DFT results

α-cristobalite SiO2(101) with 4.9 single silanols per nm², band of the bend of OH bonded to Si (mixed with the Si-O stretch of O bonded to B and Si; Si-O stretch of OH bonded to Si; 2 modes per cell) at the reacting site after the step O-H* + BCl3 → O-BCl2* + HCl, 1.6 nm² cell / r2SCAN+rVV10 (remark: such values missed their lab check in r2SCAN+rVV10; the product may have lower forms) / intensity-weighted band center in the harmonic approximation 875 cm⁻¹
ferroelectric orthorhombic hafnia, H(i)–Sc(Hf), charge 0, C1 symmetry, local vibrational mode: the 2nd highest of 3, a bend or wag of H across its bond to O / DFT-r2SCAN / harmonic wavenumber 893 cm⁻¹ / ω_harm (¹⁶O→¹⁸O, one O at 0.97 Å from defect H) 891 cm⁻¹